Computed values

compound & symmetry & case & theory & result & observed \\
\hline
chalcopyrite BeSnP$_{2}$ & - & temperature: 300 & Boltzmann equation in PBEsol & mean κ$_{L}$ at 300 K (BTE, PBEsol) 31.06 W m-1 K-1; lowest directional κ$_{L}$ at 300 K from the PBEsol phonon Boltzmann transport equation 29.13 W m-1 K-1; lattice thermal conductivity anisotropy κ$_{max}$/κ$_{min}$ at 300 K (PBEsol, BTE) 1.10; mean relative phonon linewidth at 300 K (BTE, PBEsol) 0.34 %; κ$_{C}$/(κ$_{P}$ + κ$_{C}$) at T = 300 K (PBEsol phonon BTE) 0.42 % & - \\
α-AlF$_{3}$ & - & temperature: 300 & Boltzmann equation in PBEsol & mean κ$_{L}$ at 300 K (BTE, PBEsol) 16.74 W m-1 K-1; lowest directional κ$_{L}$ at 300 K from the PBEsol phonon Boltzmann transport equation 15.24 W m-1 K-1; lattice thermal conductivity anisotropy κ$_{max}$/κ$_{min}$ at 300 K (PBEsol, BTE) 1.29; mean relative phonon linewidth at 300 K (BTE, PBEsol) 1.29 %; κ$_{C}$/(κ$_{P}$ + κ$_{C}$) at T = 300 K (PBEsol phonon BTE) 3.53 % & AlF3 (phase not stated): thermal conductivity 0.31 W/(m K) (cross-plane, 0.194-0.544 um film on sapphire) \\
MgZn2Sb3 & P21/c & temperature: 300 & Boltzmann equation in PBEsol & mean κ$_{L}$ at 300 K (BTE, PBEsol) 0.80 W m-1 K-1; lowest directional κ$_{L}$ at 300 K from the PBEsol phonon Boltzmann transport equation 0.74 W m-1 K-1; lattice thermal conductivity anisotropy κ$_{max}$/κ$_{min}$ at 300 K (PBEsol, BTE) 1.19; mean relative phonon linewidth at 300 K (BTE, PBEsol) 5.17 %; κ$_{C}$/(κ$_{P}$ + κ$_{C}$) at T = 300 K (PBEsol phonon BTE) 22.29 % & - \\
LiBO2 & I-42d & temperature: 300 & Boltzmann equation in PBEsol & mean κ$_{L}$ at 300 K (BTE, PBEsol) 32.71 W m-1 K-1; lowest directional κ$_{L}$ at 300 K from the PBEsol phonon Boltzmann transport equation 31.54 W m-1 K-1; lattice thermal conductivity anisotropy κ$_{max}$/κ$_{min}$ at 300 K (PBEsol, BTE) 1.11; mean relative phonon linewidth at 300 K (BTE, PBEsol) 0.80 %; κ$_{C}$/(κ$_{P}$ + κ$_{C}$) at T = 300 K (PBEsol phonon BTE) 1.00 % & - \\
Pb$_{2}$GeTa$_{4}$O$_{13}$ & P2$_{1}$, no. 4 & temperature: 300 & Boltzmann equation in PBEsol & mean κ$_{L}$ at 300 K (BTE, PBEsol) 1.16 W m-1 K-1; lowest directional κ$_{L}$ at 300 K from the PBEsol phonon Boltzmann transport equation 1.10 W m-1 K-1; lattice thermal conductivity anisotropy κ$_{max}$/κ$_{min}$ at 300 K (PBEsol, BTE) 1.11; mean relative phonon linewidth at 300 K (BTE, PBEsol) 4.15 %; κ$_{C}$/(κ$_{P}$ + κ$_{C}$) at T = 300 K (PBEsol phonon BTE) 49.16 % & - \\
TaBO$_{4}$ & I4$_{1}$/amd, no. 141 & temperature: 300 & Boltzmann equation in PBEsol & mean κ$_{L}$ at 300 K (BTE, PBEsol) 46.18 W m-1 K-1; lowest directional κ$_{L}$ at 300 K from the PBEsol phonon Boltzmann transport equation 43.20 W m-1 K-1; lattice thermal conductivity anisotropy κ$_{max}$/κ$_{min}$ at 300 K (PBEsol, BTE) 1.21; mean relative phonon linewidth at 300 K (BTE, PBEsol) 0.70 %; κ$_{C}$/(κ$_{P}$ + κ$_{C}$) at T = 300 K (PBEsol phonon BTE) 1.00 % & - \\
calcite-type AlBO$_{3}$ & - & temperature: 300, grain: 20 & Boltzmann equation in PBEsol & mean κ$_{L}$ at 300 K (BTE, PBEsol) 41.04 W m-1 K-1; lowest directional κ$_{L}$ at 300 K from the PBEsol phonon Boltzmann transport equation 39.28 W m-1 K-1; lattice thermal conductivity anisotropy κ$_{max}$/κ$_{min}$ at 300 K (PBEsol, BTE) 1.07; mean relative phonon linewidth at 300 K (BTE, PBEsol) 0.57 %; κ$_{C}$/(κ$_{P}$ + κ$_{C}$) at T = 300 K (PBEsol phonon BTE) 1.06 %; κ$_{l}$,avg (300 K, grain size 20 nm, BTE/PBEsol) 15.16 W m-1 K-1 & - \\
Sn2GeTe3 & P3m1 & temperature: 300 & Boltzmann equation in PBEsol & mean κ$_{L}$ at 300 K (BTE, PBEsol) 1.84 W m-1 K-1; lowest directional κ$_{L}$ at 300 K from the PBEsol phonon Boltzmann transport equation 1.74 W m-1 K-1; lattice thermal conductivity anisotropy κ$_{max}$/κ$_{min}$ at 300 K (PBEsol, BTE) 1.08; mean relative phonon linewidth at 300 K (BTE, PBEsol) 4.17 %; κ$_{C}$/(κ$_{P}$ + κ$_{C}$) at T = 300 K (PBEsol phonon BTE) 18.88 % & - \\
zincblende Ge$_{0.5}$Si$_{0.5}$ & - & temperature: 300 & Boltzmann equation in PBEsol & mean κ$_{L}$ at 300 K (BTE, PBEsol) 114.60 W m-1 K-1; lowest directional κ$_{L}$ at 300 K from the PBEsol phonon Boltzmann transport equation 114.60 W m-1 K-1; lattice thermal conductivity anisotropy κ$_{max}$/κ$_{min}$ at 300 K (PBEsol, BTE) 1.00; mean relative phonon linewidth at 300 K (BTE, PBEsol) 0.18 %; κ$_{C}$/(κ$_{P}$ + κ$_{C}$) at T = 300 K (PBEsol phonon BTE) 0.24 % & - \\
phenacite (Be$_{2}$SiO$_{4}$) & - & temperature: 300 & Boltzmann equation in PBEsol & mean κ$_{L}$ at 300 K (BTE, PBEsol) 56.22 W m-1 K-1; lowest directional κ$_{L}$ at 300 K from the PBEsol phonon Boltzmann transport equation 46.42 W m-1 K-1; lattice thermal conductivity anisotropy κ$_{max}$/κ$_{min}$ at 300 K (PBEsol, BTE) 1.63; mean relative phonon linewidth at 300 K (BTE, PBEsol) 0.30 %; κ$_{C}$/(κ$_{P}$ + κ$_{C}$) at T = 300 K (PBEsol phonon BTE) 2.00 % & - \\
AuAlTe$_{2}$ & I-42d, no. 122 & temperature: 300 & Boltzmann equation in PBEsol & mean κ$_{L}$ at 300 K (BTE, PBEsol) 0.58 W m-1 K-1; lowest directional κ$_{L}$ at 300 K from the PBEsol phonon Boltzmann transport equation 0.55 W m-1 K-1; lattice thermal conductivity anisotropy κ$_{max}$/κ$_{min}$ at 300 K (PBEsol, BTE) 1.06; mean relative phonon linewidth at 300 K (BTE, PBEsol) 6.59 %; κ$_{C}$/(κ$_{P}$ + κ$_{C}$) at T = 300 K (PBEsol phonon BTE) 15.57 % & - \\
ordered Ga$_{0.5}$Al$_{1.5}$O$_{3}$ & Cm, no. 8 & temperature: 300, grain: 20 & Boltzmann equation in PBEsol & mean κ$_{L}$ at 300 K (BTE, PBEsol) 23.51 W m-1 K-1; lowest directional κ$_{L}$ at 300 K from the PBEsol phonon Boltzmann transport equation 16.47 W m-1 K-1; lattice thermal conductivity anisotropy κ$_{max}$/κ$_{min}$ at 300 K (PBEsol, BTE) 1.99; mean relative phonon linewidth at 300 K (BTE, PBEsol) 0.88 %; κ$_{C}$/(κ$_{P}$ + κ$_{C}$) at T = 300 K (PBEsol phonon BTE) 1.48 %; κ$_{l}$,avg (300 K, grain size 20 nm, BTE/PBEsol) 8.08 W m-1 K-1 & - \\
CdSbAs & Pna2$_{1}$, no. 33 & temperature: 300 & Boltzmann equation in PBEsol & mean κ$_{L}$ at 300 K (BTE, PBEsol) 2.76 W m-1 K-1; lowest directional κ$_{L}$ at 300 K from the PBEsol phonon Boltzmann transport equation 2.60 W m-1 K-1; lattice thermal conductivity anisotropy κ$_{max}$/κ$_{min}$ at 300 K (PBEsol, BTE) 1.13; mean relative phonon linewidth at 300 K (BTE, PBEsol) 1.90 %; κ$_{C}$/(κ$_{P}$ + κ$_{C}$) at T = 300 K (PBEsol phonon BTE) 2.23 % & - \\
cubic BAs & F-43m & temperature: 300 & Boltzmann equation in PBEsol & mean κ$_{L}$ at 300 K (BTE, PBEsol) 1245.94 W m-1 K-1; lowest directional κ$_{L}$ at 300 K from the PBEsol phonon Boltzmann transport equation 1245.94 W m-1 K-1; lattice thermal conductivity anisotropy κ$_{max}$/κ$_{min}$ at 300 K (PBEsol, BTE) 1.00; mean relative phonon linewidth at 300 K (BTE, PBEsol) 0.03 %; κ$_{C}$/(κ$_{P}$ + κ$_{C}$) at T = 300 K (PBEsol phonon BTE) 0.05 % & thermal conductivity 1000 W/(m K) (zincblende, single crystal, grown by chemical vapor transport) \\
TlPbTa$_{3}$O$_{7}$(TeO$_{3}$)F$_{2}$ & P2$_{1}$2$_{1}$2$_{1}$, no. 19 & temperature: 300 & Boltzmann equation in PBEsol & mean κ$_{L}$ at 300 K (BTE, PBEsol) 0.68 W m-1 K-1; lowest directional κ$_{L}$ at 300 K from the PBEsol phonon Boltzmann transport equation 0.61 W m-1 K-1; lattice thermal conductivity anisotropy κ$_{max}$/κ$_{min}$ at 300 K (PBEsol, BTE) 1.20; mean relative phonon linewidth at 300 K (BTE, PBEsol) 5.51 %; κ$_{C}$/(κ$_{P}$ + κ$_{C}$) at T = 300 K (PBEsol phonon BTE) 77.40 % & - \\